Computed values

Within DFT (PBEsol), a (10-10) slab of ZrAgAl in P-62m (slab thickness = 17.6 Å) is found to have a density of states within about 0.2 eV of the Fermi energy of 0.729 states/eV per atom. Within hybrid DFT (HSE06), a W dopant on a Mo site (W<sub>Mo</sub>) (next to 4 S and 2 Se) in Mo<sub>3</sub>VS<sub>4</sub>Se<sub>4</sub> in Imm2 (1 of 6 replaced) (remark: doubtful: it includes the strain energy of another functional's geometry) is found to have a ΔE<sub>sub</sub> of 0.21 eV. A neutral N vacancy defect (v<sub>N</sub>) (next to 4 Hf and 2 Ti) in HfZrTi<sub>2</sub>N<sub>4</sub> in P4/mmm (supercell of 32 atoms) was studied in PBEsol+DMFT, where its max. long-lived d moment (PM state) equals 0.151 Bohr magnetons and its maximum short-time (τ = 0) d-shell moment equals 1.470 Bohr magnetons. Within WC, an As dopant on a Si site (As<sub>Si</sub>) (next to 3 Ge and 1 Si) in SnGe<sub>7</sub>Si<sub>4</sub> in Pm (x_As = 25%) is found to have a calculated gap between the highest occupied and lowest unoccupied levels of 0.000 eV. Within DFT (r2SCAN), a (001) slab of Nb<sub>3</sub>Al<sub>2</sub>C in P4<sub>1</sub>32 (slab thickness = 8.8 Å) is found to have an E<sub>surf</sub> of 2.77 J/m². Within PET-MAD-S 1.6 (machine-learned potential), Ga substituting for In in Mg8Ag2In in Imm2 (1 in 4) is found to have a ΔE<sub>sub</sub> of -0.19 eV. A (10-10) slab of ScPd<sub>2</sub>Ga in P6<sub>3</sub>/mmc (slab thickness = 3.7 Å) was studied in hybrid DFT (HSE06) (remark: doubtful: it includes the strain energy of another functional's geometry), where its E<sub>surf</sub> equals 1.72 J/m². Within DFT (LDA), a sheet of plumboselite (Pb3SeO5) in Cmc21 (2 layers) is found to have an IP of 5.59 eV. A (110) slab of In<sub>2</sub>PSb in I-42d (slab thickness = 4.4 Å) was studied in HISS, where its calculated minimum direct energy gap equals 2.486 eV. Within r2SCAN+rVV10, a (010) slab of ScTaCo<sub>2</sub>Bi<sub>2</sub> in Pmn2<sub>1</sub> (slab thickness = 8.6 Å) is found to have an IP of 4.26 eV. Within DFT (r2SCAN), TaNb2CrN2 in P4/nmm is found to have a density of states within about 0.4 eV of the Fermi energy of 0.486 states/eV per atom. Within hybrid DFT (HSE06), a (010) slab of LaY<sub>3</sub>S<sub>6</sub> in P2<sub>1</sub>/m (slab thickness = 4.0 Å) is found to have an E<sub>surf</sub> of 0.49 J/m². Neutral antisite Al on the Sb sublattice (Al<sub>Sb</sub>) (next to 1 Al and 3 In) in InAl<sub>5</sub>P<sub>4</sub>Sb<sub>2</sub> in P3m1 (48-atom cell, chemical potentials of the pure elements) was studied in DFT (PBEsol), where its defect formation enthalpy ΔH<sub>f</sub> equals 0.30 eV. Be<sub>8</sub>HfZr<sub>3</sub> in Fmmm was studied in PET-OMAD-S (machine-learned potential), where its S-wave velocity of the polycrystalline material equals 3.673 km s⁻¹ and its elastic-constant Debye temperature T<sub>D</sub> equals 511.3 K. V<sub>3</sub>Ru<sub>5</sub> in Pbam was studied in DFT (PBEsol), where its elastic-constant Debye temperature T<sub>D</sub> equals 490.0 K. Within r2SCAN+SOC, a Ga dopant on an Al site (Ga<sub>Al</sub>) (site 1 of 2) in Ti<sub>3</sub>TaAl<sub>4</sub> in C2/m (1 of 16 replaced) is found to have a density of states within about 0.4 eV of the Fermi energy of 0.677 states/eV per atom. A Mg dopant on an In site (Mg<sub>In</sub>) (8-fold site) in La<sub>9</sub>Ru<sub>4</sub>In<sub>5</sub> in I4/mmm (1 of 10 replaced) was studied in DFT (PBEsol), where its density of states within about 0.4 eV of the Fermi energy equals 0.837 states/eV per atom. Within hybrid DFT (HSE06), Ti<sub>5</sub>V<sub>3</sub>N<sub>2</sub> in I4/mmm is found to have a S-wave velocity of the polycrystalline material of 4.782 km s⁻¹ and an elastic-constant Debye temperature T<sub>D</sub> of 668.1 K. Within hybrid DFT (HSE06), CaRuC in P4/nmm is found to have a calculated bandgap of 0.00 eV. The (010) surface of VCr5 in Cmmm (12.0 Å film) was studied in hybrid DFT (HSE06) (remark: doubtful: it includes the strain energy of another functional's geometry), where its E<sub>surf</sub> equals 3.79 J/m². Within rev-vdW-DF2, Ca<sub>4</sub>Zn<sub>2</sub>N<sub>2</sub>BiSb in Pm (remark: doubtful: it includes the strain energy of another functional's geometry) is found to have a ΔH<sub>f</sub> of -0.82 eV per atom. A neutral Pt vacancy defect (v<sub>Pt</sub>) in RhPtCu<sub>2</sub> in P4/mmm (32-atom cell, chemical potentials of the pure elements) was studied in BEEF-vdW (remark: doubtful: it includes the strain energy of another functional's geometry), where its defect formation enthalpy ΔH<sub>f</sub> equals 1.08 eV. Within DFT (r2SCAN), a (010) slab of InGa<sub>4</sub>P<sub>4</sub>As in Cm (slab thickness = 7.9 Å) is found to have an electron affinity (EA) of 4.01 eV. A (110) slab of Ge<sub>3</sub>C<sub>2</sub> in Imm2 (slab thickness = 11.4 Å) was studied in DFT (r2SCAN), where its IP equals 4.78 eV.